Simulation summary

Sc3S (Cmcm, orthorhombic) by r2SCAN -> average linear thermal expansion coefficient at 100 K 7.1 10⁻⁶/K, average linear thermal expansion coefficient at 200 K 11.2 10⁻⁶/K, average linear thermal expansion coefficient at room temperature 12.4 10⁻⁶/K, average linear thermal expansion coefficient at 400 K 12.8 10⁻⁶/K, average linear thermal expansion coefficient at 500 K 13.1 10⁻⁶/K, average linear thermal expansion coefficient at 700 K 13.3 10⁻⁶/K